Computed values

LAK ΔSCF on r²SCAN geometries run on amorphous Ga2O3, Ga atom (with a share of the trapped electrons; neighbours O at 1.87, 1.91, 1.96 and 1.99 Å; nearest metal Ga at 2.64 Å; 1.67 Å from the defect) at an O vacancy (charge 0; the missing O was bonded to 3 Ga; nearest metals Ga at 1.7 Å, Ga at 1.7 Å, Ga at 2.1 Å, Ga at 3.1 Å and Ga at 3.2 Å) (remark: not checked against measurements; a learned potential made the glass) finished: Ga 2p core-level binding energy shift relative to the Ga average in the defect-free film = -0.91 eV
r²SCAN ΔSCF run on non-crystalline In-Ga oxide of metal composition In:Ga = 1:5, Ga atom (neighbours O at 1.90, 1.91, 1.93 and 1.94 Å; H at 1.71 Å; nearest metal Ga at 2.84 Å; 1.71 Å from the defect) at an O vacancy with one H 2.9 Å away (charge -1; as H on metal; the missing O was bonded to 4 Ga; the metals nearest to the vacant site are Ga at 1.4 Å, Ga at 1.5 Å, Ga at 2.4 Å, Ga at 3.5 Å and Ga at 3.8 Å) (remark: not checked against measurements; a learned potential made the glass; metals trap two of the electrons, and in HSE06 such forms are almost never as stable as charge +1; without the cell's charged background, about 0.2 eV higher per unit of positive charge) finished: Ga 2p core-level binding energy shift relative to the Ga average in the defect-free film = -0.19 eV
r²SCAN ΔSCF run on non-crystalline Ga-Zn oxide of metal composition Ga:Zn = 1:2, Ga atom (with a share of the trapped electrons; neighbours O at 1.89, 1.93 and 1.96 Å; nearest metal Ga at 2.52 Å; 1.64 Å from the defect) at an O vacancy with one H 2.8 Å away (charge -1; as H on metal; the missing O was bonded to 3 Ga; the metals nearest to the vacant site are Ga at 1.5 Å, Ga at 1.6 Å, Ga at 2.5 Å, Zn at 3.3 Å and Zn at 3.7 Å) (remark: not checked against measurements; a learned potential made the glass; metals trap two of the electrons, and in HSE06 such forms are almost never as stable as charge +1; without the cell's charged background, about 0.2 eV higher per unit of positive charge) finished: Ga 2p core-level binding energy shift relative to the Ga average in the defect-free film = -0.15 eV